Q: What does PBEsol give for LiAg2Al in Fm-3m (r2SCAN structure)?
A: The ρ₀λ product (constant mean free path approximation) is 8.76 ×10⁻¹⁶ Ω m².

Task: estimate the LAK on r²SCAN geometries result for a Ga atom (bonded to 4 O; 3.80 Å from the defect) at an O vacancy holding two H (charge +2; as one H on metal and a hydroxyl; the missing O was bonded to 1 In, 2 Ga and 1 Zn; nearest metals Zn at 1.8 Å, In at 2.0 Å, Ga at 2.4 Å, Ga at 2.8 Å and Ga at 3.2 Å) in amorphous In-Ga-Zn oxide (In:Ga:Zn = 1:2:1) (remark: such values missed their lab check; a learned potential made the glass; includes a lasting rearrangement of the glass).
Answer: nuclear quadrupole coupling constant C_Q of ⁷¹Ga 10.8 MHz

Q: What does scalar-relativistic PBE0 give for an isolated pair of neutral As and Zr atoms (lowest electronic state found, classical scattering by the repulsive part of the potential, by centre-of-mass energy) (remark: not checked against measurements)?
A: The momentum-transport cross section for collisions at 100 eV is 4.52 Å², the momentum-transport cross section for collisions at 300 eV is 2.78 Å², the momentum-transport cross section for collisions at 1000 eV is 1.47 Å² and the momentum-transport cross section for collisions at 3000 eV is 0.789 Å².

Task: estimate the LAK on r²SCAN geometries result for an O atom (bonded to 1 In and 2 Ga; 2.75 Å from the defect) at an O vacancy (charge 0; the missing O was bonded to 3 In; nearest metals In at 1.8 Å, In at 2.0 Å, In at 2.0 Å, Ga at 3.2 Å and In at 3.6 Å) in a-InGaO (In:Ga = 1:1) (remark: such values missed their lab check; a learned potential made the glass).
Answer: C_Q(¹⁷O) 5.96 MHz

Q: What does r²SCAN+rVV10 on rescaled PBEsol geometries give for a CoSi2(132) slab (fluorite structure, unreconstructed, terrace ending in a whole Si-Co-Si layer, vicinal to (111), second lowest-energy edge termination in PBEsol at midway chemical potentials, whose least coordinated atom is Si with 5 neighbours, stoichiometric) (remark: not checked against measurements)?
A: The E_surf is 2.38 J m-2.

Task: estimate the LAK ΔSCF on r²SCAN geometries result for an O atom (neighbours Zn at 1.89 Å (which has 4 O), Zn at 1.94 Å (4 O), In at 2.02 Å (6 O); 3.25 Å from the defect) at an O vacancy holding one H (charge -1; as H on metal; the missing O was bonded to 2 In and 1 Ga; nearest metals Ga at 1.7 Å, In at 2.1 Å, Zn at 2.7 Å, In at 3.4 Å and Zn at 3.5 Å) in amorphous mixed oxide of indium, gallium and zinc in the atomic proportions 4:2:3 (remark: not checked against measurements; a learned potential made the glass; it may ionize in a larger cell; metals trap two of the electrons, and in HSE06 such forms are almost never as stable as charge +1; includes a lasting rearrangement of the glass; without the cell's charged background, about 0.2 eV higher per unit of positive charge).
Answer: XPS chemical shift ΔE_b of the O 1s level relative to its mean in the defect-free film -1.28 eV

Q: What does optB88-vdW//r²SCAN+rVV10 give for the reaction Ru(tmm)(CO)3 → Ru(tmm)(CO)2* + CO (Ru(tmm)(CO)3 = tricarbonyl(trimethylenemethane)ruthenium) at a full inhibitor layer of (dimethylamino)trimethylsilane (bound by SiMe3(NMe2) + H* → SiC3H9* + C2H7N; 2.0 per nm²), less one molecule per cell, on beta-Si3N4 (0001) with 6.0 OH and 6.0 NH groups per nm² (1.50 nm² cell) (remark: not checked against measurements; an unconfirmed saddle; the slab has a lower form)?
A: The energy of the transition state with respect to the separated reactants is 0.71 eV, the barrier height measured from the adsorbed state is 1.55 eV and the TS energy on the inhibited surface relative to that on the uninhibited surface, each at its best site is -0.23 eV.

Q: What does HSE06 on r²SCAN+rVV10 geometries give for neodymium-doped zinc blende AlN, 25 at.% on the cation sublattice (stress-free, one quasi-random Al36Nd12N48 cell) (remark: not checked against measurements; 4f levels left out)?
A: The valence-band-edge shift from the wurtzite phase, referenced to the anions is -0.07 eV and the ΔCBM vs. wurtzite, anion alignment is -0.02 eV.